1. HfFeCoGa (F-43m), Sn on the Ga site (SnGa), sublattice concentration 1/8: DFT (PBEsol) electronic density of states near the Fermi level (within about 0.4 eV) 0.560 states/eV per atom
2. HfMoAs (P31m), Ga on the As site (GaAs) (9-fold site), sublattice concentration 1/9: HSE06 hybrid DFT electronic density of states near the Fermi level (within about 0.4 eV) 0.428 states/eV per atom
3. Hf3Rh4In (R-3m): HSE12 electronic density of states near the Fermi level (within about 0.4 eV) 0.448 states/eV per atom
4. cadmium oxide (Fm-3m), As on the O site (AsO), x_As = 3.7%: mBEEF electronic density of states near the Fermi level (within about 0.4 eV) 0.125 states/eV per atom
5. Zr2Ti5N7 (I4/mmm), W on the Ti site (WTi) (site 3 of 3), x_W = 20%: DFT (PBEsol) electronic density of states near the Fermi level (within about 0.4 eV) 0.439 states/eV per atom
6. tetragonal diiron boride, O on the B site (OB), x_O = 25%: DFT (PBEsol) electronic density of states near the Fermi level (within about 0.4 eV) 0.796 states/eV per atom, electron spin polarization in an energy window around EF -34.26 %, net μ_spin per cell 16.63 μ_B, maximum atom-resolved spin moment 2.104 μ_B
7. SrGa6 (P4/mmm), Hg on the Ga site (HgGa) (3-fold site), sublattice concentration 1/24: HSE06 hybrid DFT electronic density of states near the Fermi level (within about 0.4 eV) 0.255 states/eV per atom
8. Y3PtAuAgIn3 (P3), neutral In self-interstitial (In_i), cell size N_atoms = 27: optPBE-vdW electronic density of states near the Fermi level (within about 0.4 eV) 0.384 states/eV per atom
9. Ca2TaNb3Ru6 (I4mm): DFT (PBEsol) electronic density of states near the Fermi level (within about 0.4 eV) 0.609 states/eV per atom, Voigt–Reuss–Hill shear modulus 76.40 GPa, isotropic Young's modulus in the Voigt–Reuss–Hill (VRH) scheme 196.2 GPa, maximum zone-centre vibrational frequency of the computational cell 264.4 cm^-1, E_mix (ref. CaNb2Ru3 and CaTa2Ru3, both P4/mmm) 0.280 meV per atom, polycrystalline Poisson's ratio ν (Hill average) 0.284
10. PbGe3 (P-4m2), neutral Pb self-interstitial (Pb_i), cell size N_atoms = 32: LAK (remark: doubtful: the cells may differ in a second way, such as a distortion that only some of them made, so their differences needn't come from the stated change) electronic density of states near the Fermi level (within about 0.4 eV) 0.336 states/eV per atom
11. ScRhCuSi2 (I-4m2), neutral Cu-on-Rh antisite defect (CuRh), cell size N_atoms = 25: r2SCAN+rVV10 electronic density of states near the Fermi level (within about 0.4 eV) 0.473 states/eV per atom
12. Hf2PdGe2 (P4/mbm), In on the Ge site (InGe), sublattice concentration 1/12: BEEF-vdW electronic density of states near the Fermi level (within about 0.4 eV) 0.435 states/eV per atom
13. Sc8Te (P-62m), neutral vacant Sc site (VSc) (11-fold site), cell size N_atoms = 27: DFT (PBEsol) electronic density of states near the Fermi level (within about 0.4 eV) 1.291 states/eV per atom
14. Ta2Ge (Pnma), Si on the Ge site (SiGe), sublattice concentration 1/8: r2SCAN meta-GGA electronic density of states near the Fermi level (within about 0.4 eV) 0.345 states/eV per atom
15. Au2Cu3 (P4/m), Ag on the Au site (AgAu), sublattice concentration 1/12: r2SCAN meta-GGA electronic density of states near the Fermi level (within about 0.4 eV) 0.276 states/eV per atom
16. MoPtNi2 (Pnma): BEEF-vdW electronic density of states near the Fermi level (within about 0.4 eV) 0.812 states/eV per atom
17. Mg5Ag2Zn (Pbam), neutral vacant Zn site (VZn), cell size N_atoms = 32: r2SCAN meta-GGA electronic density of states near the Fermi level (within about 0.4 eV) 0.292 states/eV per atom
18. rock-salt ZrN (Fm-3m), Cr substituting for Zr, 12.5% Cr: DFT (PBEsol) electronic density of states near the Fermi level (within about 0.4 eV) 0.421 states/eV per atom, electron spin polarization in an energy window around EF 0.98 %, net μ_spin per cell 1.16 μ_B, maximum atom-resolved spin moment 1.537 μ_B
19. Ru6ZnSi5 (C2/m), neutral vacant Si site (VSi) (site 2 of 3), cell size N_atoms = 24: HSEsol electronic density of states near the Fermi level (within about 0.4 eV) 0.424 states/eV per atom
20. ZrV2B2 (I4/mmm), Nb substituting for V, 1 in 10: HSE06 hybrid DFT electronic density of states near the Fermi level (within about 0.4 eV) 0.373 states/eV per atom
21. Pt2CuZn (P4/mmm), neutral vacant Pt site (VPt), cell size N_atoms = 32: vdW-DF-cx electronic density of states near the Fermi level (within about 0.4 eV) 0.537 states/eV per atom
22. HfRh6Ge3P (P-6m2), As on the Ge site (AsGe), sublattice concentration 1/9: TM electronic density of states near the Fermi level (within about 0.4 eV) 0.482 states/eV per atom
23. Hf2TiCrN4 (I-4m2): r2SCAN meta-GGA (remark: doubtful) electronic density of states near the Fermi level (within about 0.4 eV) 0.378 states/eV per atom
24. Y4SnPTe2 (P2/m), I substituting for Te (site 1 of 2), 1 in 8: HSE06 hybrid DFT electronic density of states near the Fermi level (within about 0.4 eV) 0.291 states/eV per atom